Relaxed structures from a DFT study of the ligand transfer F* + Al(C2H5)3 → C2H5* + AlF(C2H5)2, which hands C2H5 to a top Zr atom (originally bonded to 6 F) on β-ZrF4(100)

They can include metastable forms and reference structures, such as a clean host or a free molecule. Learned potentials proposed many of the starting structures, and made any amorphous part.

A slab (AlC6F128H15Zr32), relaxed in r2SCAN+rVV10 with the first 54 atoms held:
182
Lattice="12.5928 0 0 3.1541 12.1914 0 0 0 30" pbc="T T F"
F 8.293 0.229 6.013
F 3.203 1.425 6
F 3.574 6.325 6.014
F 11.076 7.521 6
F 10.513 4.226 6.604
F 6.764 6.041 6.618
F 5.794 10.322 6.604
F 14.638 12.137 6.617
F 1.495 4.386 6.896
F 9.369 10.482 6.896
F 5.878 0.895 7.079
F 13.751 6.991 7.079
F 4.005 3.724 7.285
F 11.879 9.819 7.285
Zr 4.113 1.719 7.613
Zr 2.83 5.574 7.57
Zr 11.987 7.815 7.613
Zr 10.704 11.67 7.57
F 10.845 2.102 8.087
F 6.126 8.197 8.088
F 8.74 5.354 8.188
F 4.021 11.45 8.188
F 11.486 5.972 8.32
F 6.767 12.068 8.32
F 4.787 5.819 8.4
F 12.66 11.915 8.4
Zr 11.532 0.152 8.48
Zr 10.416 4.125 8.471
Zr 6.812 6.248 8.48
Zr 5.697 10.221 8.471
F 7.436 0.999 9.049
F 2.662 2.151 9
F 2.717 7.094 9.049
F 10.536 8.247 9.001
F 0.376 1.393 9.327
F 5.309 2.244 9.284
F 8.855 3.015 9.265
F 12.305 3.808 9.312
F 6.688 4.335 9.289
F 8.249 7.488 9.327
F 13.182 8.34 9.285
F 4.135 9.111 9.265
F 7.586 9.904 9.312
F 14.561 10.431 9.289
F 2.225 4.56 9.396
F 10.1 10.656 9.396
F 10.72 0.757 10.428
Zr 7.088 2.545 10.386
Zr 1.327 2.974 10.4
F 10.132 5.055 10.414
F 6.001 6.853 10.428
Zr 2.369 8.641 10.386
Zr 9.201 9.069 10.4
F 5.413 11.15 10.414
F 6.194 0.96 11.437
F 1.833 1.196 11.449
F 14.08 7.047 11.432
F 9.706 7.287 11.448
F 8.639 1.64 11.498
F 3.105 3.35 11.474
F 8.031 4.046 11.472
F 13.395 4.638 11.546
F 3.92 7.739 11.49
F 10.964 9.442 11.499
F 3.313 10.149 11.458
F 8.674 10.74 11.536
F 12.279 2.459 11.565
F 5.626 3.477 11.556
F 7.562 8.554 11.565
F 13.5 9.577 11.558
Zr 9.382 5.387 12.346
Zr 4.663 11.486 12.342
F 12.209 0.095 12.36
Zr 10.606 1.464 12.37
F 10.291 3.485 12.39
F 7.495 6.186 12.36
Zr 5.888 7.561 12.364
F 5.576 9.585 12.391
F 5.093 5.689 12.754
F 11.388 5.684 12.766
F 6.67 11.788 12.773
F 12.96 11.786 12.757
F 2.695 5.195 13.123
F 12.474 7.886 13.137
F 10.56 11.274 13.143
F 4.603 1.797 13.189
Zr 4.3 3.821 13.166
Zr 13.4 5.994 13.15
Zr 12.175 9.916 13.176
Zr 8.682 12.086 13.158
F 6.928 1.29 13.918
F 1.499 0.646 13.961
F 9.319 1.796 14.01
F 2.609 2.862 13.961
F 9.386 6.754 13.957
F 2.181 7.369 13.955
F 4.578 7.887 13.978
F 8.358 10.119 14.008
F 3.893 10.425 14.015
F 11.818 1.86 14.08
F 6.234 3.68 14.061
F 13.065 4.076 14.054
F 8.65 4.329 14.058
F 7.08 7.933 14.078
F 10.548 8.94 14.057
F 14.084 9.746 14.076
F 4.94 0.168 15.097
Zr 0.99 2.319 15.115
Zr 7.797 2.718 15.122
F 4.147 4.566 15.11
F 12.734 6.314 15.092
Zr 8.845 8.406 15.119
Zr 3.099 8.817 15.119
F 12.038 10.719 15.116
F 2.697 1.508 16.105
F 4.836 9.269 16.137
F 8.17 0.923 16.215
F 6.03 2.208 16.173
F 9.538 3.101 16.238
F 8.13 6.754 16.229
F 3.492 7.015 16.183
F 10.485 7.585 16.224
F 13.958 8.306 16.233
F 9.731 10 16.246
F 0.299 0.711 16.27
F 1.88 3.875 16.266
F 12.139 3.073 16.438
F 7.424 9.125 16.425
F 7.356 4.219 16.529
F 15.221 10.38 16.466
Zr 12.369 7.228 17.031
F 6.699 11.435 16.99
Zr 4.48 1.107 17.08
Zr 3.342 5.125 17.06
F 11.391 5.372 17.083
Zr 11.184 11.215 17.052
F 5.399 5.716 17.152
F 11.989 9.294 17.32
F 13.229 11.804 17.267
F 4.119 3.213 17.399
F 14.059 6.034 17.416
F 9.311 12.134 17.468
Zr 10.767 3.573 17.934
Zr 7.292 5.759 17.893
Zr 6.013 9.657 17.931
Zr 15.18 11.835 17.902
F 4.51 11.252 18.207
F 9.193 5.069 18.251
F 11.627 1.569 18.389
F 6.96 7.686 18.393
F 4.541 8.682 18.662
F 3.807 1.022 18.829
F 9.309 2.548 18.845
F 3.477 5.276 18.919
F 12.122 7.184 18.888
F 11.228 11.192 18.921
H 6.442 2.556 18.962
F 11.827 4.064 19.399
F 7.014 10.21 19.425
F 6.678 5.148 19.548
F 14.72 10.957 19.488
H 6.419 0.976 19.756
C 6.575 2.046 19.937
Al 8.444 2.314 20.597
H 4.506 2.425 20.612
H 12.651 12.158 20.553
C 5.538 2.554 20.948
H 11.474 1.571 21.018
H 8.606 4.918 20.999
H 5.681 3.611 21.173
C 9.448 0.767 21.298
C 8.969 4.005 21.481
H 10.065 4.075 21.459
C 10.862 1.099 21.796
H 5.63 2.009 21.892
H 11.408 0.215 22.138
H 8.874 0.322 22.123
H 10.84 1.807 22.627
H 7.422 4.033 23.031
C 8.511 4.005 22.951
H 8.845 3.105 23.477
H 8.896 4.861 23.513

A slab (AlC6F128H15Zr32), relaxed in r2SCAN+rVV10 with the first 54 atoms held:
182
Lattice="12.5928 0 0 3.1541 12.1914 0 0 0 30" pbc="T T F"
F 8.293 0.229 6.013
F 3.203 1.425 6
F 3.574 6.325 6.014
F 11.076 7.521 6
F 10.513 4.226 6.604
F 6.764 6.041 6.618
F 5.794 10.322 6.604
F 14.638 12.137 6.617
F 1.495 4.386 6.896
F 9.369 10.482 6.896
F 5.878 0.895 7.079
F 13.751 6.991 7.079
F 4.005 3.724 7.285
F 11.879 9.819 7.285
Zr 4.113 1.719 7.613
Zr 2.83 5.574 7.57
Zr 11.987 7.815 7.613
Zr 10.704 11.67 7.57
F 10.845 2.102 8.087
F 6.126 8.197 8.088
F 8.74 5.354 8.188
F 4.021 11.45 8.188
F 11.486 5.972 8.32
F 6.767 12.068 8.32
F 4.787 5.819 8.4
F 12.66 11.915 8.4
Zr 11.532 0.152 8.48
Zr 10.416 4.125 8.471
Zr 6.812 6.248 8.48
Zr 5.697 10.221 8.471
F 7.436 0.999 9.049
F 2.662 2.151 9
F 2.717 7.094 9.049
F 10.536 8.247 9.001
F 0.376 1.393 9.327
F 5.309 2.244 9.284
F 8.855 3.015 9.265
F 12.305 3.808 9.312
F 6.688 4.335 9.289
F 8.249 7.488 9.327
F 13.182 8.34 9.285
F 4.135 9.111 9.265
F 7.586 9.904 9.312
F 14.561 10.431 9.289
F 2.225 4.56 9.396
F 10.1 10.656 9.396
F 10.72 0.757 10.428
Zr 7.088 2.545 10.386
Zr 1.327 2.974 10.4
F 10.132 5.055 10.414
F 6.001 6.853 10.428
Zr 2.369 8.641 10.386
Zr 9.201 9.069 10.4
F 5.413 11.15 10.414
F 6.194 0.959 11.436
F 1.834 1.197 11.45
F 14.077 7.048 11.433
F 9.707 7.288 11.448
F 8.64 1.64 11.498
F 3.107 3.351 11.471
F 8.032 4.046 11.471
F 13.394 4.637 11.547
F 3.919 7.739 11.49
F 10.966 9.444 11.497
F 3.312 10.149 11.459
F 8.676 10.738 11.539
F 12.28 2.459 11.566
F 5.627 3.478 11.556
F 7.563 8.553 11.565
F 13.499 9.576 11.557
Zr 9.382 5.386 12.345
Zr 4.663 11.486 12.342
F 12.209 0.095 12.362
Zr 10.606 1.464 12.371
F 10.292 3.486 12.391
F 7.495 6.186 12.358
Zr 5.887 7.561 12.363
F 5.576 9.584 12.388
F 5.092 5.69 12.752
F 11.389 5.686 12.765
F 6.669 11.788 12.773
F 12.96 11.786 12.757
F 2.694 5.197 13.12
F 12.474 7.886 13.145
F 10.561 11.275 13.149
F 4.601 1.799 13.185
Zr 4.299 3.821 13.163
Zr 13.4 5.994 13.151
Zr 12.174 9.916 13.175
Zr 8.682 12.088 13.16
F 6.928 1.295 13.911
F 1.499 0.647 13.962
F 9.32 1.795 14.011
F 2.605 2.864 13.954
F 9.386 6.751 13.956
F 2.181 7.369 13.954
F 4.579 7.888 13.978
F 10.54 8.941 14.046
F 8.354 10.123 14.012
F 3.898 10.426 14.015
F 11.819 1.859 14.083
F 6.231 3.681 14.062
F 13.063 4.075 14.055
F 8.647 4.328 14.056
F 7.082 7.931 14.076
F 14.088 9.748 14.071
F 4.943 0.177 15.097
Zr 0.994 2.321 15.116
Zr 7.795 2.717 15.121
F 4.142 4.568 15.106
F 12.738 6.307 15.096
Zr 8.846 8.405 15.116
Zr 3.098 8.819 15.116
F 12.041 10.706 15.119
F 2.71 1.515 16.096
F 4.833 9.267 16.141
F 8.17 0.916 16.21
F 6.035 2.209 16.175
F 9.538 3.101 16.235
F 8.14 6.755 16.23
F 3.486 7.018 16.181
F 10.495 7.584 16.213
F 13.953 8.309 16.23
F 9.735 9.992 16.246
F 0.308 0.714 16.277
F 1.88 3.879 16.265
F 12.14 3.068 16.449
F 7.422 9.122 16.42
F 7.358 4.223 16.524
F 15.219 10.385 16.459
Zr 12.371 7.225 17.033
F 6.705 11.435 16.981
Zr 4.482 1.11 17.092
Zr 3.346 5.129 17.057
F 11.384 5.368 17.092
F 5.402 5.73 17.127
Zr 11.185 11.211 17.052
F 11.989 9.291 17.332
F 13.231 11.803 17.271
F 4.122 3.221 17.398
F 14.06 6.034 17.421
F 9.306 12.121 17.459
Zr 10.76 3.566 17.935
Zr 7.288 5.762 17.888
Zr 6.019 9.661 17.928
Zr 15.184 11.835 17.899
F 4.515 11.252 18.199
F 9.182 5.058 18.266
F 11.627 1.563 18.408
F 6.97 7.689 18.393
F 4.554 8.685 18.671
F 3.731 1.026 18.811
F 9.292 2.529 18.825
H 6.359 2.593 18.877
F 3.492 5.291 18.914
F 12.12 7.18 18.889
F 11.225 11.202 18.922
F 11.802 4.057 19.413
F 7.031 10.218 19.414
F 6.631 5.149 19.525
F 14.74 10.947 19.485
H 6.348 0.989 19.642
C 6.497 2.057 19.835
H 9.638 0.053 20.483
Al 8.363 2.296 20.532
H 4.445 2.434 20.566
C 5.485 2.542 20.883
H 5.645 3.59 21.139
H 8.392 4.872 21.094
C 9.234 0.691 21.276
H 9.951 4.121 21.338
C 8.871 3.963 21.467
H 10.571 11.704 21.582
H 5.592 1.963 21.805
H 10.102 1 21.873
C 11.445 12.038 22.148
H 11.929 11.142 22.548
H 7.918 0.415 23.004
C 8.581 3.83 22.973
H 7.51 3.724 23.169
H 9.071 2.95 23.398
H 8.925 4.695 23.546

A slab (AlC6F128H15Zr32), relaxed in r2SCAN+rVV10 with the first 54 atoms held:
182
Lattice="12.5928 0 0 3.1541 12.1914 0 0 0 30" pbc="T T F"
F 8.293 0.229 6.013
F 3.203 1.425 6
F 3.574 6.325 6.014
F 11.076 7.521 6
F 10.513 4.226 6.604
F 6.764 6.041 6.618
F 5.794 10.322 6.604
F 14.638 12.137 6.617
F 1.495 4.386 6.896
F 9.369 10.482 6.896
F 5.878 0.895 7.079
F 13.751 6.991 7.079
F 4.005 3.724 7.285
F 11.879 9.819 7.285
Zr 4.113 1.719 7.613
Zr 2.83 5.574 7.57
Zr 11.987 7.815 7.613
Zr 10.704 11.67 7.57
F 10.845 2.102 8.087
F 6.126 8.197 8.088
F 8.74 5.354 8.188
F 4.021 11.45 8.188
F 11.486 5.972 8.32
F 6.767 12.068 8.32
F 4.787 5.819 8.4
F 12.66 11.915 8.4
Zr 11.532 0.152 8.48
Zr 10.416 4.125 8.471
Zr 6.812 6.248 8.48
Zr 5.697 10.221 8.471
F 7.436 0.999 9.049
F 2.662 2.151 9
F 2.717 7.094 9.049
F 10.536 8.247 9.001
F 0.376 1.393 9.327
F 5.309 2.244 9.284
F 8.855 3.015 9.265
F 12.305 3.808 9.312
F 6.688 4.335 9.289
F 8.249 7.488 9.327
F 13.182 8.34 9.285
F 4.135 9.111 9.265
F 7.586 9.904 9.312
F 14.561 10.431 9.289
F 2.225 4.56 9.396
F 10.1 10.656 9.396
F 10.72 0.757 10.428
Zr 7.088 2.545 10.386
Zr 1.327 2.974 10.4
F 10.132 5.055 10.414
F 6.001 6.853 10.428
Zr 2.369 8.641 10.386
Zr 9.201 9.069 10.4
F 5.413 11.15 10.414
F 6.2 0.953 11.437
F 1.83 1.192 11.448
F 14.09 7.05 11.441
F 9.708 7.291 11.449
F 8.638 1.642 11.491
F 3.097 3.335 11.489
F 8.029 4.056 11.46
F 13.388 4.64 11.542
F 3.924 7.744 11.49
F 10.962 9.443 11.503
F 3.31 10.153 11.456
F 8.677 10.741 11.538
F 12.279 2.46 11.563
F 5.627 3.47 11.564
F 7.562 8.558 11.566
F 13.495 9.58 11.552
Zr 9.382 5.392 12.343
Zr 4.662 11.486 12.344
F 12.209 0.097 12.366
Zr 10.607 1.465 12.368
F 10.288 3.488 12.387
F 7.497 6.197 12.363
Zr 5.888 7.561 12.368
F 5.574 9.584 12.393
F 5.094 5.685 12.742
F 11.386 5.68 12.769
F 6.671 11.78 12.779
F 12.96 11.783 12.76
F 2.69 5.181 13.107
F 12.479 7.882 13.126
F 4.603 1.788 13.179
Zr 4.297 3.82 13.172
Zr 13.399 5.988 13.157
Zr 12.178 9.909 13.173
F 10.563 11.267 13.156
Zr 8.686 12.084 13.155
F 6.917 1.285 13.931
F 1.505 0.656 13.961
F 9.308 1.798 13.985
F 2.653 2.853 14.039
F 8.613 4.342 14.022
F 9.386 6.759 13.968
F 2.181 7.343 13.985
F 4.576 7.883 13.978
F 8.363 10.115 14.012
F 3.884 10.427 14.009
F 11.812 1.869 14.079
F 6.211 3.667 14.087
F 13.085 4.061 14.057
F 7.08 7.942 14.092
F 10.564 8.932 14.078
F 14.084 9.735 14.069
F 4.919 0.153 15.105
Zr 0.978 2.306 15.142
Zr 7.815 2.731 15.119
F 4.149 4.645 15.091
F 12.701 6.306 15.083
Zr 8.845 8.407 15.138
Zr 3.103 8.817 15.128
F 12.047 10.723 15.129
F 9.571 3.182 16.13
F 4.872 9.314 16.104
F 0.245 0.67 16.239
F 8.213 0.922 16.176
F 2.643 1.449 16.19
F 6.073 2.178 16.202
F 8.116 6.757 16.243
F 3.518 7.06 16.219
F 13.915 8.312 16.21
F 9.751 10.051 16.217
F 1.887 3.859 16.274
F 10.469 7.609 16.269
F 12.152 3.033 16.482
F 7.356 4.226 16.526
F 7.46 9.128 16.487
F 15.23 10.345 16.478
Zr 4.497 1.107 17.049
Zr 3.348 5.132 17.044
Zr 12.364 7.213 17.041
Zr 11.219 11.233 17.026
F 11.428 5.368 17.133
F 6.756 11.433 17.132
F 5.401 5.712 17.203
F 13.26 11.823 17.186
F 4.138 3.21 17.303
F 14.084 6.035 17.357
F 11.97 9.331 17.386
F 9.386 12.158 17.497
Zr 7.309 5.742 17.921
Zr 15.175 11.816 17.911
Zr 10.712 3.515 17.961
Zr 5.98 9.612 17.954
F 9.212 5.095 18.244
F 4.497 11.237 18.216
F 6.913 7.657 18.445
F 11.674 1.528 18.467
F 9.239 2.492 18.62
F 4.462 8.627 18.566
F 4.138 1.156 18.882
F 3.448 5.198 18.911
F 12.305 7.174 18.907
H 9.79 9.162 18.923
F 11.405 11.412 18.958
F 14.622 10.827 19.402
F 11.627 4.047 19.512
F 6.784 4.929 19.525
F 6.754 10.179 19.569
H 9.765 7.629 19.794
C 9.745 8.722 19.934
H 8.698 11.825 20.211
H 8.764 8.987 20.331
H 11.827 8.789 20.534
H 6.344 1.062 20.815
C 10.871 9.223 20.843
H 9.93 0.533 20.91
Al 11.053 11.195 20.932
C 9.353 12.183 21.013
C 12.676 12.042 21.671
H 10.7 8.831 21.854
H 13.467 11.306 21.852
C 8.616 12.005 22.35
H 4.495 0.326 22.369
H 8.419 10.949 22.558
H 8.497 1.429 22.786
C 9.248 0.652 22.953
H 6.046 0.199 23.189
H 10.143 1.146 23.343
H 8.865 0.013 23.754

A slab (C2F127H5Zr32), relaxed in r2SCAN+rVV10 with the first 54 atoms held:
166
Lattice="12.5928 0 0 3.1541 12.1914 0 0 0 30" pbc="T T F"
F 8.293 0.229 6.013
F 3.203 1.425 6
F 3.574 6.325 6.014
F 11.076 7.521 6
F 10.513 4.226 6.604
F 6.764 6.041 6.618
F 5.794 10.322 6.604
F 14.638 12.137 6.618
F 1.495 4.386 6.896
F 9.369 10.482 6.896
F 5.878 0.895 7.079
F 13.751 6.991 7.079
F 4.005 3.724 7.285
F 11.879 9.819 7.285
Zr 4.113 1.719 7.613
Zr 2.83 5.574 7.57
Zr 11.987 7.815 7.613
Zr 10.704 11.67 7.57
F 10.845 2.102 8.087
F 6.126 8.197 8.088
F 8.74 5.354 8.188
F 4.021 11.45 8.188
F 11.486 5.972 8.32
F 6.767 12.068 8.32
F 4.787 5.819 8.4
F 12.66 11.915 8.4
Zr 11.532 0.152 8.48
Zr 10.416 4.125 8.471
Zr 6.812 6.248 8.48
Zr 5.697 10.221 8.471
F 7.436 0.999 9.049
F 2.662 2.151 9
F 2.717 7.094 9.049
F 10.536 8.247 9.001
F 0.376 1.393 9.327
F 5.309 2.244 9.284
F 8.855 3.015 9.265
F 12.305 3.808 9.312
F 6.688 4.335 9.289
F 8.249 7.488 9.327
F 13.182 8.34 9.285
F 4.135 9.111 9.265
F 7.586 9.904 9.312
F 14.561 10.431 9.289
F 2.225 4.56 9.396
F 10.1 10.656 9.396
F 10.72 0.757 10.428
Zr 7.088 2.545 10.386
Zr 1.327 2.974 10.4
F 10.132 5.055 10.414
F 6.001 6.853 10.428
Zr 2.369 8.641 10.386
Zr 9.201 9.069 10.4
F 5.413 11.15 10.414
F 6.195 0.96 11.446
F 8.031 4.06 11.447
F 14.07 7.052 11.439
F 1.835 1.193 11.456
F 8.637 1.645 11.483
F 3.102 3.353 11.476
F 9.711 7.294 11.459
F 3.919 7.728 11.495
F 10.981 9.45 11.463
F 13.501 9.578 11.541
F 3.313 10.138 11.481
F 8.671 10.744 11.535
F 12.285 2.454 11.57
F 5.626 3.468 11.567
F 13.397 4.634 11.553
F 7.57 8.55 11.57
Zr 9.382 5.39 12.334
F 12.213 0.085 12.366
Zr 10.612 1.465 12.364
F 10.298 3.488 12.386
F 7.491 6.195 12.363
Zr 5.881 7.556 12.371
F 5.581 9.576 12.363
Zr 4.664 11.482 12.353
F 12.964 11.785 12.731
F 5.09 5.681 12.78
F 11.383 5.7 12.776
F 6.666 11.779 12.783
F 2.692 5.197 13.144
Zr 12.185 9.918 13.148
F 10.565 11.286 13.119
F 4.582 1.785 13.186
Zr 4.278 3.807 13.173
Zr 13.399 5.988 13.169
F 12.482 7.894 13.17
Zr 8.68 12.088 13.154
F 2.179 7.391 13.942
F 10.492 8.925 13.926
F 1.484 0.633 13.982
F 6.888 1.265 13.969
F 9.282 1.777 13.952
F 2.58 2.853 13.974
F 8.6 4.329 13.983
F 9.357 6.721 13.989
F 4.597 7.897 14.003
F 14.127 9.772 14.043
F 8.354 10.162 14.01
F 11.793 1.832 14.097
F 6.212 3.652 14.07
F 13.046 4.066 14.062
F 7.1 7.968 14.083
F 3.994 10.395 14.067
F 4.88 0.183 15.123
Zr 7.823 2.726 15.095
F 4.124 4.507 15.13
F 12.784 6.302 15.115
Zr 8.889 8.435 15.077
Zr 3.08 8.827 15.137
F 12.025 10.635 15.074
Zr 0.949 2.299 15.162
F 9.599 3.206 16.026
F 2.729 1.536 16.129
F 3.425 6.944 16.14
F 10.523 7.569 16.141
F 8.209 0.962 16.191
F 6.072 2.284 16.235
F 9.792 9.985 16.198
F 1.857 3.87 16.291
F 8.083 6.943 16.325
F 13.935 8.333 16.251
F 0.376 0.69 16.364
F 4.849 8.961 16.351
F 7.465 9.32 16.376
F 2.788 10.371 16.43
F 12.144 3.052 16.463
F 7.428 4.306 16.455
Zr 4.538 1.183 17.035
Zr 3.303 5.112 17.056
F 11.429 5.354 17.101
F 5.374 5.603 17.111
Zr 12.356 7.212 17.061
Zr 11.26 11.229 17.055
F 13.226 11.697 17.124
F 6.573 11.551 17.172
F 11.933 9.267 17.387
F 9.339 12.138 17.371
F 4.098 3.212 17.459
F 14.052 6.044 17.472
Zr 6.115 9.712 17.843
Zr 10.587 3.565 17.902
Zr 7.264 5.766 17.857
F 11.046 1.55 18.134
Zr 15.197 11.865 18.052
F 9.207 5.388 18.191
F 6.502 7.676 18.281
F 4.395 10.552 18.381
F 8.873 2.935 18.528
F 4.355 1.081 18.903
F 3.51 5.366 18.91
F 12.098 7.167 18.918
F 11.264 11.336 18.925
H 1.081 1.68 19.082
F 14.435 10.647 19.282
F 7.106 9.953 19.426
F 11.541 3.946 19.484
C 0.6 0.824 19.585
F 6.791 5.175 19.569
H 12.361 1.272 20.148
H 5.65 12.042 20.072
C 1.565 0.151 20.553
H 4.273 11.453 21.006
H 1.846 0.822 21.369

A slab (AlC6F128H15Zr32), relaxed in r2SCAN+rVV10 with the first 54 atoms held:
182
Lattice="12.5928 0 0 3.1541 12.1914 0 0 0 30" pbc="T T F"
F 8.293 0.229 6.013
F 3.203 1.425 6
F 3.574 6.325 6.014
F 11.076 7.521 6
F 10.513 4.226 6.604
F 6.764 6.041 6.618
F 5.794 10.322 6.604
F 14.638 12.137 6.617
F 1.495 4.386 6.896
F 9.369 10.482 6.896
F 5.878 0.895 7.079
F 13.751 6.991 7.079
F 4.005 3.724 7.285
F 11.879 9.819 7.285
Zr 4.113 1.719 7.613
Zr 2.83 5.574 7.57
Zr 11.987 7.815 7.613
Zr 10.704 11.67 7.57
F 10.845 2.102 8.087
F 6.126 8.197 8.088
F 8.74 5.354 8.188
F 4.021 11.45 8.188
F 11.486 5.972 8.32
F 6.767 12.068 8.32
F 4.787 5.819 8.4
F 12.66 11.915 8.4
Zr 11.532 0.152 8.48
Zr 10.416 4.125 8.471
Zr 6.812 6.248 8.48
Zr 5.697 10.221 8.471
F 7.436 0.999 9.049
F 2.662 2.151 9
F 2.717 7.094 9.049
F 10.536 8.247 9.001
F 0.376 1.393 9.327
F 5.309 2.244 9.284
F 8.855 3.015 9.265
F 12.305 3.808 9.312
F 6.688 4.335 9.289
F 8.249 7.488 9.327
F 13.182 8.34 9.285
F 4.135 9.111 9.265
F 7.586 9.904 9.312
F 14.561 10.431 9.289
F 2.225 4.56 9.396
F 10.1 10.656 9.396
F 10.72 0.757 10.428
Zr 7.088 2.545 10.386
Zr 1.327 2.974 10.4
F 10.132 5.055 10.414
F 6.001 6.853 10.428
Zr 2.369 8.641 10.386
Zr 9.201 9.069 10.4
F 5.413 11.15 10.414
F 6.207 0.955 11.447
F 9.713 7.287 11.446
F 1.825 1.192 11.453
F 8.642 1.646 11.492
F 3.096 3.322 11.485
F 8.026 4.058 11.455
F 14.098 7.047 11.456
F 3.921 7.74 11.477
F 10.952 9.441 11.514
F 13.481 9.578 11.53
F 3.303 10.16 11.46
F 8.673 10.749 11.534
F 12.279 2.46 11.565
F 5.622 3.463 11.563
F 13.386 4.638 11.553
F 7.57 8.557 11.565
Zr 9.382 5.39 12.338
Zr 4.662 11.491 12.35
F 12.203 0.102 12.388
Zr 10.609 1.465 12.371
F 10.289 3.488 12.386
F 7.501 6.2 12.36
Zr 5.886 7.56 12.364
F 5.572 9.581 12.367
F 5.104 5.675 12.741
F 12.954 11.782 12.75
F 11.389 5.678 12.779
F 6.664 11.775 12.794
F 2.7 5.185 13.074
F 12.494 7.873 13.125
F 4.594 1.782 13.184
Zr 4.288 3.813 13.169
Zr 13.403 5.987 13.165
Zr 12.19 9.904 13.174
F 10.56 11.25 13.177
Zr 8.684 12.077 13.158
F 6.918 1.266 13.945
F 4.55 7.873 13.944
F 1.481 0.671 13.987
F 9.31 1.792 13.984
F 8.599 4.335 14.006
F 9.388 6.746 13.966
F 14.132 9.71 14.003
F 8.378 10.103 14.003
F 3.929 10.438 14.006
F 11.814 1.902 14.097
F 2.634 2.866 14.056
F 6.203 3.653 14.083
F 13.099 4.12 14.111
F 2.147 7.277 14.082
F 7.076 7.96 14.078
F 10.585 8.897 14.091
F 4.894 0.142 15.101
Zr 7.814 2.726 15.112
F 4.149 4.66 15.087
F 12.586 6.354 15.139
Zr 8.853 8.396 15.127
Zr 3.129 8.847 15.139
F 12.089 10.673 15.115
Zr 0.957 2.311 15.191
F 9.585 3.23 16.096
F 4.945 9.263 16.06
F 8.258 0.955 16.204
F 2.646 1.462 16.204
F 6.069 2.176 16.184
F 8.046 6.756 16.179
F 3.523 7.083 16.236
F 13.883 8.367 16.183
F 9.767 10.008 16.207
F 1.904 3.86 16.305
F 10.454 7.509 16.304
F 0.258 0.735 16.365
F 2.713 10.336 16.432
F 12.143 3.165 16.492
F 7.355 4.223 16.513
F 7.488 9.152 16.481
Zr 4.502 1.108 17.046
Zr 3.36 5.141 17.029
Zr 12.404 7.262 17.004
Zr 11.222 11.241 17.03
F 5.39 5.723 17.232
F 6.725 11.461 17.187
F 13.241 11.664 17.231
F 4.154 3.215 17.306
F 14.102 6.072 17.299
F 11.867 9.249 17.386
F 9.369 12.155 17.419
F 11.601 5.486 17.545
Zr 7.314 5.741 17.902
Zr 6.004 9.557 17.932
Zr 10.613 3.55 17.964
Zr 15.166 11.83 18.042
F 11.149 1.543 18.175
F 9.268 5.294 18.162
F 4.449 10.944 18.197
F 7.111 7.653 18.465
F 4.633 8.341 18.492
H 1.027 1.212 18.627
F 8.955 2.829 18.607
F 4.314 1.163 18.916
F 3.384 5.151 18.907
F 12.95 7.64 18.947
F 14.355 10.027 18.922
F 11.278 11.311 18.909
F 6.847 4.953 19.54
F 11.504 3.816 19.616
F 6.796 10.11 19.556
C 0.92 1.086 19.738
H 1.914 0.763 20.044
C 12.425 0.098 20.138
H 0.723 2.1 20.083
Al 13.773 8.826 20.135
H 3.184 7.238 20.152
H 11.574 0.573 20.627
H 11.371 9.549 20.651
H 3.356 11.462 20.74
C 2.688 7.863 20.898
H 4.245 9.398 20.9
H 12.599 11.699 21.044
C 12.313 9.542 21.209
H 2.263 7.155 21.623
C 3.736 8.736 21.605
C 12.548 10.933 21.819
H 12.161 8.816 22.02
H 4.513 8.139 22.09
H 3.293 9.37 22.379
H 13.481 10.979 22.388
H 11.744 11.226 22.5
